HSE06 on r²SCAN geometries predicts that InGaZnO$_{4}$:Sr (R3m, 11.1% substitution on the Zn site, [Sr] = 1.4×10²¹ cm⁻³) (crystalline, separate Ga and Zn layers, periodic dopants (q = 0), undoped r2SCAN cell, w/o SOC) (remark: not checked against measurements) has a conduction band velocity normalized to the undoped band's at the level one electron per dopant would reach (corrected for the dopant array's band folding) of 1, an unfolded conduction-band spectral weight at the Fermi level expected for one electron per dopant of 95 %, a Sr-derived fraction of the conduction band (CB) at the nominal Fermi level for one electron per impurity of 0.4 % and a wavefunction weight of the undoped conduction band on the replaced atom, at the nominal Fermi level for one electron per impurity atom of 0.9 %. TASK on r²SCAN geometries gives GaAs (F-43m) with Y on 3.12% of the Ga sites (6.9×10²⁰ cm⁻³) (periodic array of neutral dopants, at the undoped r2SCAN lattice, no spin-orbit coupling) (remark: not checked against measurements) a conduction band velocity normalized to the undoped band's at the level one electron per dopant would reach (corrected for the dopant array's band folding) of 0.97, an unfolded conduction-band spectral weight at the Fermi level expected for one electron per dopant of 90 %, an Y-derived fraction of the conduction band (CB) at the nominal Fermi level for one electron per impurity of 1.1 % and a wavefunction weight of the undoped conduction band on the replaced atom, at the nominal Fermi level for one electron per impurity atom of 1.9 %. HSE06 on r²SCAN geometries gives SiGe (F-43m) with O on 6.25% of the Si sites (1.5×10²¹ cm⁻³) (ordered alloy, periodic array of neutral dopants, at the undoped r2SCAN lattice, site symmetry mm2, no spin-orbit coupling) (remark: not checked against measurements; the host is distorted throughout the cell; another form is close in energy, and other methods may prefer it) a conduction band velocity normalized to the undoped band's at the level one electron per dopant would reach (corrected for the dopant array's band folding) of 0.90, an unfolded conduction-band spectral weight at the Fermi level expected for one electron per dopant of 70 %, an O-derived fraction of the conduction band (CB) at the nominal Fermi level for one electron per impurity of 2.6 % and a wavefunction weight of the undoped conduction band on the replaced atom, at the nominal Fermi level for one electron per impurity atom of 3.0 %. HSE06 on r²SCAN geometries predicts that α-Ga$_{2}$O$_{3}$ (R-3c) with Ge at 3.12% of the Ga positions and a dopant density of 1.3 × 10²¹ /cm³ (neutral dopants in a periodic supercell, undoped r2SCAN lattice parameters, without SOC) (remark: not checked against measurements) has a band velocity renormalization v/v$_{undoped}$ at the Fermi surface (corrected for Brillouin-zone folding) of 1.02, a spectral weight retained by the unfolded band at E$_{F}$ of 95 %, a proportion of the band's wavefunction weight on Ge sites at E = E$_{F}$ of 5.4 % and a projected weight of the undoped band on the atom to be replaced, at the Fermi surface of 1.6 %. r2SCAN predicts that rhombohedral (R3m) InGaZnO$_{4}$ in which 6.25% of the Zn is replaced by La ([La] = 7.7×10²⁰ cm⁻³) (crystalline, separate Ga and Zn layers, periodic dopants (q = 0), undoped r2SCAN cell, w/o SOC) (remark: not checked against measurements) has a band velocity renormalization v/v$_{undoped}$ at the Fermi surface (corrected for Brillouin-zone folding) of 0.99, a spectral weight retained by the unfolded band at E$_{F}$ of 97 %, a proportion of the band's wavefunction weight on La sites at E = E$_{F}$ of 0.5 % and a projected weight of the undoped band on the atom to be replaced, at the Fermi surface of 0.5 %. LAK on r²SCAN geometries gives bromine-doped CdTe (F-43m) with a dopant concentration of 9.0×10²⁰ atoms/cm³ (6.25% of the tellurium replaced) (periodic impurity array (q = 0), undoped r2SCAN+rVV10 latt. params., w/o SOC) (remark: not checked against measurements) a band velocity renormalization v/v$_{undoped}$ at the Fermi surface (corrected for Brillouin-zone folding) of 0.98, a spectral weight retained by the unfolded band at E$_{F}$ of 73 %, a proportion of the band's wavefunction weight on Br sites at E = E$_{F}$ of 3.9 % and a projected weight of the undoped band on the atom to be replaced, at the Fermi surface of 2.8 %. HSE06 on r²SCAN geometries gives InN (P63mc) with O on 6.25% of the N sites (2.0×10²¹ cm⁻³) (periodic array of neutral dopants, at the undoped r2SCAN lattice, no spin-orbit coupling) (remark: not checked against measurements) a band velocity renormalization v/v$_{undoped}$ at the Fermi surface (corrected for Brillouin-zone folding) of 1.02, a spectral weight retained by the unfolded band at E$_{F}$ of 94 %, a proportion of the band's wavefunction weight on O sites at E = E$_{F}$ of 4.9 % and a projected weight of the undoped band on the atom to be replaced, at the Fermi surface of 3.8 %. LAK on r²SCAN geometries gives GaP (F-43m) with Mg on 1.56% of the Ga sites (3.9×10²⁰ cm⁻³) (periodic array of neutral dopants, at the undoped r2SCAN lattice, no spin-orbit coupling) (remark: not checked against measurements) a band velocity renormalization v/v$_{undoped}$ at the Fermi surface (corrected for Brillouin-zone folding) of 0.94, a spectral weight retained by the unfolded band at E$_{F}$ of 92 %, a proportion of the band's wavefunction weight on Mg sites at E = E$_{F}$ of 0.5 % and a projected weight of the undoped band on the atom to be replaced, at the Fermi surface of 0.4 %. TASK on r²SCAN geometries gives Ge-doped cubic SrTiO$_{3}$ (Pm-3m) with 12.5% of the Ti sites substituted (2.1×10²¹ cm⁻³) (neutral dopants in a periodic supercell, undoped r2SCAN lattice parameters, without SOC) (remark: not checked against measurements) a conduction band velocity normalized to the undoped band's at the level one electron per dopant would reach (corrected for the dopant array's band folding) of 0.95, an unfolded conduction-band spectral weight at the Fermi level expected for one electron per dopant of 88 %, a Ge-derived fraction of the conduction band (CB) at the nominal Fermi level for one electron per impurity of 0.2 % and a wavefunction weight of the undoped conduction band on the replaced atom, at the nominal Fermi level for one electron per impurity atom of 12 %. TASK on r²SCAN geometries predicts that tin-doped GaSb (F-43m) with a dopant concentration of 2.7×10²⁰ atoms/cm³ (1.56% of the gallium replaced) (periodic impurity array (q = 0), undoped r2SCAN+rVV10 latt. params., w/o SOC) (remark: not checked against measurements) has a band velocity renormalization v/v$_{undoped}$ at the Fermi surface (corrected for Brillouin-zone folding) of 1, a spectral weight retained by the unfolded band at E$_{F}$ of 96 %, a proportion of the band's wavefunction weight on Sn sites at E = E$_{F}$ of 6.6 % and a projected weight of the undoped band on the atom to be replaced, at the Fermi surface of 0.8 %.